First-principles data

With PET-OMAD-S (machine-learned potential), we obtain for an arsenic-for-silicon substitution in MgLaPdSi2 in No. 119 (1 in 10) a substitution energy of -0.53 eV. Calculations on TaW3Nb in No. 42 with r2SCAN yield a θD from elastic constants of 316.5 K. Calculations on the (11-20) surface of 4H-Ag in P63/mmc (8.6 Å film) with SCC-DFTB (tight binding) yield a DOS within ~0.2 eV of EF of 0.266 states/eV per atom. With HSE03+SOC, we obtain for the (001) facet of Au3Cu2 in No. 12 (4.5 Å film) (remark: doubtful: the k-mesh, or the interpolation on it, may be too coarse) a DOS within ~0.2 eV of EF of 0.231 states/eV per atom. With BEEF-vdW, we obtain for Zr2CrZn in No. 123 (remark: doubtful: it includes the strain energy of another functional's geometry) a formation enthalpy of -0.05 eV per atom. With PBEsol, we obtain for a neutral Hf vacancy in HfTiN2 in P63/mmc (32-atom cell, from the pure elements) an E_f of 4.19 eV. Calculations on HfZrTiSe6 in No. 8 with MACE-MPA-0 (machine-learned potential) (remark: doubtful: it includes the strain energy of another functional's geometry) yield a formation enthalpy of -1.25 eV per atom. Calculations on a sheet of cuprous telluride (Cu2Te) in No. 63 (2 layers) with rVV10 (remark: doubtful: the k-mesh, or the interpolation on it, may be too coarse) yield a DOS within ~0.2 eV of EF of 0.653 states/eV per atom. Calculations on Cd2Zn4S3Se3 in P3m1 with HSE06 yield a calculated largest spacing between adjacent energy levels near the Fermi level of 1.711 eV and a calculated ε(lowest unoccupied) − ε(highest occupied) of 1.711 eV. With PBEsol, we obtain for the (110) surface of WAlO4 in C2/m (4.8 Å film) an E_vac − E_CBM of 4.01 eV. With PBEsol, we obtain for the (11-20) surface of Rh3Co4 in R3m (5.2 Å film) a work function φ of 4.66 eV. With PBEsol, we obtain for a gold-for-copper substitution (next to 8 Cu and 4 Rh) in Rh2Cu5 in No. 2 (1 in 20) a substitution energy of 0.15 eV. Calculations on a sulfur-for-tellurium substitution (site 3 of 4) in BiTe2 in No. 12 (1 in 24) with HSE06+D3(BJ) yield a substitution energy of -0.17 eV. Calculations on a chlorine-for-oxygen substitution (5-fold site) in orthorhombic CaVO3 (4.17% Cl) with PBEsol (remark: doubtful: the cell isn't fully relaxed) yield a DOS within ~0.4 eV of EF of 0.391 states/eV per atom, a spin polarization near the Fermi level of -2.51 %, a total magnetic moment per cell of 0.468 Bohr magnetons and a maximum atom-resolved spin moment of 0.486 Bohr magnetons. With SOGGA11, we obtain for a bromine-for-sulfur substitution (next to 2 Ca and 4 Sn) in CaSn3S4 in No. 65 (1 in 16) a calculated ε(lowest unoccupied) − ε(highest occupied) of 0.000 eV. With MS0, we obtain for a neutral K interstitial in K3BiAs6Se12 in P-3 (44-atom cell, from the pure elements) (remark: doubtful: it includes the strain energy of another functional's geometry) an E_f of -0.06 eV. With PBEsol, we obtain for a gold-for-palladium substitution (next to 6 Ag, 2 In and 3 Ni) in PdNiAgIn2 in No. 156 (1 in 6) a DOS within ~0.4 eV of EF of 0.480 states/eV per atom. With r2SCAN, we obtain for In4GaScN6 in Pmm2 a calculated band-gap energy of 0.83 eV. With r²SCAN+rVV10, we obtain for an aluminum-for-arsenic substitution in silver orthoarsenate (Ag3AsO4) in No. 218 (1 in 4) a DOS within ~0.4 eV of EF of 0.385 states/eV per atom. With HSE06, we obtain for a selenium-for-phosphorus substitution in Ba8Pd3P in No. 166 (1 in 4) a DOS within ~0.4 eV of EF of 0.645 states/eV per atom. Calculations on the (100) facet of BaIr2As2 in No. 139 (8.1 Å film) with HSE06 (remark: doubtful: it includes the strain energy of another functional's geometry) yield a surface energy σ of 0.81 J/m2. Calculations on a lanthanum-for-calcium substitution in CaC6 in No. 194 (1 in 8) with HSE06 (remark: doubtful) yield a substitution energy of -0.59 eV. With HISS, we obtain for the (110) facet of Al2SiTe in No. 122 (6.3 Å film) a calculated band-gap energy of 0.65 eV. With PET-OMAD-S (machine-learned potential), we obtain for AgPd3Zn2Si4 in No. 5 a bulk modulus B0 of 122 GPa.